Calculations on MoSi₂ (C11b) (312) twin boundary with r2SCAN + Landauer transport (remark: this method missed its lab check on pure metals' clean boundaries; sensitive to the cell, as the crystal has few channels) yield an area-specific resistance of 7.36 fΩ m², a mean electron reflection probability of 47.0 % and a conductance per area from the Landauer formula of 0.06383 ×10¹⁵ S/m².
With r2SCAN + Landauer transport, we obtain for 7.9 S atoms per nm² between two CsCl-type RuAl(110) crystals (stacking from bottom to top, close-packed rows parallel) (remark: this method missed its lab check on sharp joins of pure metals; an idealized interface; it has moments that may be an artifact) an area-specific resistance of 2.94 fΩ m², a mean electron reflection probability of 80.0 % and a conductance per area from the Landauer formula of 0.2723 ×10¹⁵ S/m².
With LAK + Landauer transport, we obtain for the asymmetric 52.2° grain boundary (5 -11 3)/(-5 -9 7) (Σ31) in L12 Al3Sc (remark: the same calculation in r2SCAN missed its lab check on pure metals' clean boundaries) an area-specific resistance of 1.92 fΩ m², a ⟨R⟩ for electrons impinging from the (5 1̄1 3) grain of 52.4 %, a ⟨R⟩ for electrons impinging from the (5̄ 9̄ 7) grain of 51.2 % and a conductance per area from the Landauer formula of 0.2701 ×10¹⁵ S/m².
With r2SCAN + Landauer transport, we obtain for the Σ5 (790)/(11 -3 0)[001] asymmetric tilt grain boundary in bcc Ta (remark: this method missed its lab check) an area-specific resistance of 0.792 fΩ m², a ⟨R⟩ for electrons impinging from the (790) grain of 57.5 %, a ⟨R⟩ for electrons impinging from the (11 3̄ 0) grain of 58.6 % and a conductance per area from the Landauer formula of 0.7325 ×10¹⁵ S/m².
With PBEsol + Landauer transport, we obtain for the fcc Cu(001)/Cu(001) interface with 3.5 × 10¹⁴ O atoms/cm² between the two sides (stacking from bottom to top, close-packed rows parallel) (remark: the same calculation in r2SCAN missed its lab check on sharp joins of pure metals; an idealized interface) an area-specific resistance of 0.482 fΩ m², a mean electron reflection probability of 34.9 % and a conductance per area from the Landauer formula of 0.7246 ×10¹⁵ S/m².
With r2SCAN + Landauer transport, we obtain for the C11b MoSi2(110) / one sheet of h-BN / C11b MoSi2(110) junction (listed from the bottom up, matched at 1:3:1 surface cells, strained by up to 2.2%, close-packed rows parallel, taking the sheet's zigzag rows) (remark: this method missed its lab check on sharp joins of pure metals; an idealized interface; sensitive to the cell, as the crystal has few channels) an area-specific resistance of 28.0 fΩ m², a mean electron reflection probability of 76.3 % and a conductance per area from the Landauer formula of 0.02723 ×10¹⁵ S/m².
With r2SCAN + Landauer transport, we obtain for the Σ3 (77-5)/(-1 -1 11)[1-10] asymmetric tilt grain boundary in fcc Al (remark: this method missed its lab check) an area-specific resistance of 0.236 fΩ m², a ⟨R⟩ for electrons impinging from the (775̄) grain of 23.5 %, a ⟨R⟩ for electrons impinging from the (1̄ 1̄ 11) grain of 26.9 % and a conductance per area from the Landauer formula of 1.067 ×10¹⁵ S/m².
Calculations on the CsCl-type IrAl(110) / about 10 Å of melt-quenched TiN / CsCl-type IrAl(110) junction (the lowest in energy of 3 small samples, listed from the bottom up, close-packed rows parallel) with PBEsol + SOC + Landauer transport (remark: the same calculation in r2SCAN missed its lab check on sharp joins of pure metals; a learned potential made the glass) yield an area-specific resistance of 14.8 fΩ m², a mean electron reflection probability of 81.9 % and a conductance per area from the Landauer formula of 0.05520 ×10¹⁵ S/m².
Calculations on the 41-degree asymmetric boundary joining the (1 1̄ 3) and (2̄ 3̄ 4) faces of two MnP-type RhSi grains with PBEsol + Landauer transport (remark: the same calculation in r2SCAN missed its lab check on pure metals' clean boundaries; may not be converged) yield an area-specific resistance of 4.23 fΩ m², a ⟨R⟩ for electrons impinging from the (1 1̄ 3) grain of 56.6 %, a ⟨R⟩ for electrons impinging from the (2̄ 3̄ 4) grain of 61.7 % and a conductance per area from the Landauer formula of 0.1399 ×10¹⁵ S/m².
Calculations on the bcc Mo(110) / 7.1 F atoms per nm² / bcc W(110) junction (listed bottom to top, strain ≤ 0.3%, close-packed rows parallel) with PBEsol + SOC + Landauer transport (remark: the same calculation in r2SCAN missed its lab check on sharp joins of pure metals; an idealized interface) yield an area-specific resistance of 1.29 fΩ m², an average electron reflection coefficient, incident from the bottom Mo of 64.2 %, a ⟨R⟩ for electrons impinging from the top W lead of 44.2 % and a conductance per area from the Landauer formula of 0.4198 ×10¹⁵ S/m².
Calculations on the fcc Cu(001) / Al-terminated L12 Al3Sc(001) junction (layers listed bottom to top, 13:5 commensurate supercell, up to 0.1% strain, close-packed directions misaligned by 15° between successive crystals) with r2SCAN + Landauer transport (remark: this method missed its lab check on sharp joins of pure metals; an idealized interface) yield an area-specific resistance of 1.73 fΩ m², an average electron reflection coefficient, incident from the bottom Cu of 70.2 %, a ⟨R⟩ from the top Al₃Sc side of 43.2 % and a conductance per area from the Landauer formula of 0.3279 ×10¹⁵ S/m².
With r2SCAN + Landauer transport, we obtain for the fcc Cu(111) / Sc-terminated CrB-type ScSi(010) junction (layers listed bottom to top, 16:6 commensurate supercell, up to 0.9% strain, close-packed directions misaligned by 5° between successive crystals) (remark: this method missed its lab check on sharp joins of pure metals; an idealized interface) an area-specific resistance of 2.97 fΩ m², an average electron reflection coefficient, incident from the bottom Cu of 82.0 %, a ⟨R⟩ from the top ScSi side of 37.4 % and a conductance per area from the Landauer formula of 0.2013 ×10¹⁵ S/m².